Computed values

aqueous cleavage of the B-N bond of B(OH)2-NHB(NH2)2 (a cluster model of boron nitride) by water (helped by H3PO4), 3 additional explicit water molecules, 1 M etchant, associative pathway, not the lowest path found / ωB97M-V/C-PCM//B3LYP-D4 (remark: this method missed its lab check) / activation free energy at 25 °C (largest rise from the reactants or any earlier minimum): 47.5 kJ/mol
InGaZnO$_{4}$ (amorphous, quench rate = 270 K/ps), O atom (bonded to 1 In, 1 Ga and 1 Zn; 3.41 Å from the defect) at an O vacancy (charge 0; the missing O was bonded to 1 In, 1 Ga and 1 Zn; nearest metals Ga at 1.6 Å, In at 2.4 Å, Zn at 2.5 Å, Zn at 2.8 Å and In at 3.0 Å) / r²SCAN (remark: not checked against measurements; a learned potential made the glass; it may ionize in a larger cell; with the core hole its sign may differ) / initial-state contribution to the O 1s binding energy shift from the average over O atoms in the defect-free film: 0.20 eV / O 1s binding energy shift in the initial-state approximation, relative to the same atom without the defect: 0.16 eV
gaseous TaCl3, name: tantalum trichloride / ωB97X-D3(BJ) (remark: a ground state's spin is unsure) / zero point energy (ZPE): 0.088 eV
Al(111) with its terrace covered by 8.2 F per nm², etch step *AlF + *F → AlF2(g) (the Al is an adatom, and takes F from the terrace), 1.10 nm² supercell / rev-vdW-DF2//r²SCAN+rVV10 (remark: not checked against measurements; other bonds change too; the open-shell product is less sure) / desorption energy (E$_{des}$) of the gas-phase product: 2.67 eV / negative of the adsorption energy of the gaseous product in its most stable adsorbed form found: 1.74 eV
cubic carbon in Fd$\bar{3}$m, twinned slab bounded by two (111) twin boundaries three interplanar spacings apart, two interfaces together, periodic repeat of 49 Å / r²SCAN (remark: not checked against measurements; a shift away from the gap comes only from the repetition) / theoretical bandgap narrowing: -0.007 eV / valence band edge shift with respect to the perfect crystal: 0.033 eV / conduction-band-edge shift with respect to the defect-free crystal, ΔE$_{CBM}$: 0.040 eV
La,Ti-codoped polar orthorhombic (Pca2_1) HfO$_{2}$ with La on 12.5% and Ti on 6.25% of the cation sites and compensating vacancies on 3.12% of the O sites, stress-free boundary conditions, one quasirandom Hf$_{26}$La$_{4}$Ti$_{2}$O$_{62}$ simulation cell, whole-cell polarization switching that swaps polar and spacer layers / LDA (remark: not checked against measurements; the polar phase is strongly distorted; probably an upper bound) / switching barrier E$_{b}$: 21.6 meV per formula unit
gas-phase dissociative ionization e⁻ + MgMe2 → MgMe + CH3⁺ + 2 e⁻ / B2GP-PLYP-D3(BJ)//ωB97X-D3(BJ) (remark: not checked against measurements) / thermochemical threshold at 0 K: 12.41 eV
TiF4 adsorbed on Si0.5Ge0.5(100)-(2×1), with one H on each dimer atom, coverage 0.82 per nm², intact / r²SCAN+rVV10 (remark: one random arrangement of the alloy) / adsorbate charge state from Bader charge analysis (net charge, electron gain negative): -0.08 e / ΔE$_{vac}$ on adsorption: 0.25 eV
organosilicate glass (SiCOH) with two methyl groups to three Si (modelled as Si27C18O45H54), one Cl2 molecule, at one cell's bottleneck, centred 1.57 Å from the nearest atom of the undisturbed glass, closest contact Cl to H 2.40 Å / transition-state theory on r²SCAN+rVV10 (remark: not checked against measurements; the glass is a bond-switching model; may hold only below about 10^5 Pa; for the intact gas, which may also react with the glass; uncertain by an order of magnitude or more; a real film may be far more permeable) / log10(P in mol/m/s/Pa) for the given cell, dilute-gas regime, 25 °C: -20.5
2nd Si-N scission intermediate (Si nitride model cluster: Si(OH)F$_{2}$-NHSiH$_{3}$, etching species: HF$_{2}$⁻, solvent: water), 3 further explicit waters, etchant at 1 mol/L, associative path; at this point: adduct / B3LYP-D4/C-PCM / r(Si–N_leaving): 1.961 Å
clean Ge(001)-(2×1), reaction SiHCl3(g) → SiCl3* + H* (dissociative adsorption) at the two atoms of one dimer (bare Ge and bare Ge), 2.56 nm² supercell / RPBE//r²SCAN+rVV10 (remark: not checked against measurements) / energy of adsorption before reaction, with negative values for bound states: 0.38 eV / energy of reaction, from isolated reactants to product: -0.72 eV
vacuum-separated HfO$_{2}$ (011) slab containing 7 cation planes and constructed from the antipolar orthorhombic structure (space group Pbca), bare slab, Miller indices for a 10.0 × 5.2 × 5.0 Å cell / r²SCAN+rVV10 (remark: the same calculation in HSE06 missed its lab check; the k-mesh can miss a band edge) / mean bulk-based ionization potential (IP) of the top and bottom surfaces: 7.04 eV
adsorbate-free Ru(0001) against model SiOCH (methylated a-SiO$_{2}$, 2.8 Si-bound CH$_{3}$ and 1.4 OH per square nanometre), initial uptake of RuO4 after the inhibitor 1,3-dimethylimidazol-2-ylidene (100 Pa; a layer with a one-molecule gap in each cell wherever it stays), partial pressure of the precursor: 10 Pa / transition-state theory on optB88-vdW//r²SCAN+rVV10 (no better than guessing on published processes) (remark: r2SCAN+rVV10 missed its lab check on sticking probabilities; first steps on ideal surfaces, not a film's selectivity; one patch of a glass that a learned potential made; the slab may have a lower form; this approach missed its lab check on selectivity; uptake on Ru(0001) may be too high; uptake on SiOCH may be too low) / log10 of the Ru(0001)/SiOCH uptake rate ratio at 150 °C: 12.0 / log10 of the Ru(0001)/SiOCH uptake rate ratio at 250 °C: 10.5 / log10 of the Ru(0001)/SiOCH uptake rate ratio at 350 °C: 9.5
amorphous SiO2 with 4.1 OH per nm², trichloro(propyl)silane adsorbed, 1.45 nm² cell / optB88-vdW//r²SCAN+rVV10 (remark: not checked against measurements; one patch of a glass that a learned potential made; the slab has a lower form) / non-dissociative adsorption energy (negative if bound): -1.09 eV
the reaction IrCl3* + Al* → IrCl2* + AlCl* on Ir(111) / harmonic transition-state theory on optB88-vdW//rev-vdW-DF2 (remark: the same calculation in rev-vdW-DF2 missed its lab check on barriers; a bond is so stretched that an adsorbate may be little more than its pieces) / log10 of the reverse reaction rate per site in s⁻¹ at unit coverages and 300 °C: -0.2
oxidation of the Ge–H bond in the Ge cluster model GeH(GeH$_{3}$)$_{2}$-H by H$_{2}$O$_{2}$ in aqueous solution, concerted oxidation with 4 additional explicit waters, etchant concentration 1 mol L⁻¹ / LC-ωPBE-D3(BJ)/SMD//B3LYP-D4 (remark: this method missed its lab check) / Gibbs energy change ΔG for forming the prereaction complex from the separated reactants at 25 °C: 25.8 kJ/mol / relative Gibbs free energy of the TS (separated reactants = 0, 25 °C, forms Ge-O and H-O, breaks Ge-H and O-O, transfers 3 H): 179.3 kJ/mol / G(product complex) − G(separated reactants) at 25 °C: -338.4 kJ/mol
zinc-blende-type GaN alloyed with Sc at a cation fraction of 29.2%, zero pressure, one Ga$_{34}$Sc$_{14}$N$_{48}$ SQS / HSE06 on r²SCAN+rVV10 geometries (remark: this method missed its lab check) / theoretical energy band gap (counting any defect levels): 3.64 eV
the gas-phase ion-pair formation e⁻ + C2F3Cl → CFCl⁺ + CF2⁻ + e⁻, parent molecule: chlorotrifluoroethylene / r²SCAN-D4//ωB97X-D3(BJ) (remark: not checked against measurements) / thermochemical threshold at 0 K: 13.13 eV
Ru(0001) (clean surface), reaction [C5H14NSi]* + SiH2(NEt2)2 → NEt2* + [C5H14NSi]SiH2(NEt2)* (SiH2(NEt2)2 = bis(diethylamino)silane) at a full inhibitor layer of (dimethylamino)trimethylsilane (bound by SiMe3(NMe2) → SiC5H14N* + ½ H2; 1.9 per nm²), cell footprint 1.57 nm², gas pressure set to 10 Pa / transition-state theory on r²SCAN+rVV10 (remark: not checked against measurements; from a constrained structure, not a true saddle; the final products' energy is unknown; with estimated vibrations) / log10 of the net turnover frequency in s⁻¹ at 150 °C, neglecting competing reactions: -38.2 / log10 of the net turnover frequency in s⁻¹ at 250 °C, neglecting competing reactions: -31.6 / log10 of the net turnover frequency in s⁻¹ at 350 °C, neglecting competing reactions: -27.1
complexation reaction [Ge(H$_{3}$SiO$_{4}$)(OH)$_{3}$] + H$_{4}$SiO$_{4}$ ⇌ [Ge(H$_{3}$SiO$_{4}$)$_{2}$(OH)$_{2}$] + H$_{2}$O in aqueous medium, ligand, in any protonation state: silicate / PBE0-D3(BJ)/SMD//B3LYP-D4 with 12 explicit outer waters (remark: not checked against measurements, and ωB97M-V/SMD's mean absolute error on binding constants is 1.8 log units) / base-10 logarithm of the equilibrium constant at 25 °C: -2.3
tetragonal zirconium trialuminide / r²SCAN + Boltzmann transport with electron-phonon scattering (remark: this method missed its lab check) / ρ$_{a}$(295 K), phonon-limited: 8.36 μΩ cm / electron-phonon resistivity at 295 K along [001]: 16.4 μΩ cm / electron-phonon resistivity ρ$_{e}$-ph at 295 K (inverse of the orientationally averaged conductivity): 9.99 μΩ cm / carrier mean free path of the electrons at 295 K, as the ρλ product over the electron-phonon resistivity: 19.1 nm
the aqueous cleavage of the Ga-As bond of Ga(OH)2(H2O)-AsH2 (a cluster model of GaAs) by acid hydrolysis with H3O⁺, no further explicit waters, etchant at 1 mol/L, hydrolysis / ωB97M-V/SMD//B3LYP-D4 (remark: this method missed its lab check; the metal has fewer neighbors than in many solids, so may react far more easily than its film; the metal may hold too few waters; with so few waters the separated reactants lie too high, so the etchant seems too reactive; ωB97M-V's barriers on metals are below measured ones) / ΔE‡_elec(gas) contribution to ΔG‡ (25 °C): 154.7 kJ/mol / continuum solvation contribution to the Gibbs energy of activation at 25 °C: -58.6 kJ/mol / zero-point energy contribution to the Gibbs free energy of activation at 25 °C: -16.3 kJ/mol / thermal enthalpy contribution to ΔG‡ at 25 °C: 0.2 kJ/mol / −TΔ‡S (25 °C): -0.8 kJ/mol
amorphous Ir65Si35, melt-quenched, atoms at rest / PBEsol + Kubo-Greenwood (remark: the same calculation in r2SCAN missed its lab check on glasses; not fully relaxed; a learned potential made the glass) / residual resistivity: 206 μΩ cm
H-covered Si(100)-p(2×1) with all dimers doubly occupied (one H per dimer Si), C atom (in C2H5; bonded to 3 H and C) of reacted C2H4 (turned into C2H5 (with H from the slab, on Si)), adsorbate coverage of 0.85 per nm² / r²SCAN+rVV10 (remark: other products may be lower) / interatomic distance between bonded C and H atoms: 1.09 Å / bond distance R(C–C): 1.52 Å / z coordinate relative to the highest non-hydrogen atom of the slab without adsorbate: 1.9 Å
hexagonal LuPtP in P$\bar{6}$m2, r2SCAN-relaxed structure / r²SCAN + Boltzmann transport with a constant mean free path (remark: this method missed its lab check; the lattice has imaginary phonons at 295 K in one or more functionals) / apparent carrier concentration from the magnitude of the mean Hall coefficient at 295 K: 1.95 ×10²² cm⁻³ / Hall-effect mobility at 295 K per nm of carrier mean free path: 1.96 cm2/V·s
Rh$_{80}$C$_{20}$ in amorphous form, melt-quenched, frozen ions / r²SCAN + Kubo-Greenwood on PBEsol geometries (remark: this method missed its lab check on glasses; some light atoms bonded to each other; not fully relaxed; a learned potential made the glass) / residual resistivity: 85.9 μΩ cm
beta-Ga2O3 in C2/m, C on O's site next to Mg on Ga's site, in its lowest form at each charge / HSE (remark: the pair may not be bound; not checked against measurements) / lowest eigenvalue of the elastic dipole tensor in charge state -1, with the Fermi level at the VBM (positive for lattice expansion): -2.9 eV / intermediate principal value of the force dipole tensor (elastic dipole, positive for dilation of the crystal) in the -1 charge state, E$_{F}$ at the valence band top: 12.5 eV / maximum principal elastic dipole, charge -1, E$_{F}$ − E$_{VBM}$ = 0 (positive for expansion): 16.6 eV
freestanding (111)-oriented ZrO$_{2}$ thin film 5 cation layers thick, cut from the ferroelectric orthorhombic Pca2_1 phase, polar axis along c, clean surfaces / r²SCAN+rVV10 (remark: the same calculation in HSE06 missed its lab check; the k-mesh can miss a band edge) / E$_{vac}$ − E$_{VBM}$(bulk) at the positive polar surface: 6.72 eV / ionization energy from the bulk VBM at the negative polar surface: 8.16 eV
model 2 of the SiO$_{2}$/Si$_{3}$N$_{4}$ interface, N atom (bonded to 3 Si at 1.70 to 1.78 Å; 2.5 Å from the defect's centre; 6.6 Å into the amorphous Si3N4 from the interface) at an N dangling bond (backed by two Si) (charge 0; spin moment 1 μB; 5.1 Å into the amorphous Si3N4 from the interface) in a stack / HSE (remark: one small model of the interface) / net charge on N from ground-state IAO population analysis: -1.08 e
the reaction Al(C2H5)2* + TaI5* → Al(C2H5)2I* + TaI4* on Al-terminated Al3Ta(110) / rev-vdW-DF2 (remark: further bonds break past the saddle) / Ta-I separation at the saddle point for the dissociating bond: 3.38 Å / Al-I separation at the saddle point for the nascent bond: 3.12 Å / modulus of the imaginary harmonic frequency of the transition structure on a rigid slab: 43 1/cm / net QTAIM charge on the adsorbate in the transition state: -2.44 e / change in forward activation energy on including zero-point energy: 0.00 eV
amorphous 1:3:2 indium-gallium-zinc oxide, O atom (of a hydroxyl; neighbours Zn at 2.08 Å (which has 5 O), In at 2.27 Å (6 O), In at 2.32 Å (6 O); H at 0.971 Å; 0.97 Å from the defect) at interstitial H (charge +1; as a hydroxyl; nearest metals Zn at 2.4 Å, In at 2.5 Å, In at 2.8 Å, Ga at 2.9 Å and Zn at 2.9 Å) / r²SCAN ΔSCF (remark: a learned potential made the glass; without the cell's charged background, about 0.2 eV higher per unit of positive charge) / O 1s BE shift vs. mean O BE of the defect-free film: 1.60 eV
gaseous SnCl(OH)⁺, doublet, cation of: chloro(hydroxo)tin / ωB97X-D3(BJ) / vibrational wavenumber in the harmonic approximation (mode 1 out of 6, lowest first): 130 1/cm / vibrational wavenumber in the harmonic approximation (mode 2 out of 6, lowest first): 336 1/cm / vibrational wavenumber in the harmonic approximation (mode 3 out of 6, lowest first): 411 1/cm / vibrational wavenumber in the harmonic approximation (mode 4 out of 6, lowest first): 628 1/cm / vibrational wavenumber in the harmonic approximation (mode 5 out of 6, lowest first): 797 1/cm / vibrational wavenumber in the harmonic approximation (mode 6 out of 6, lowest first): 3794 1/cm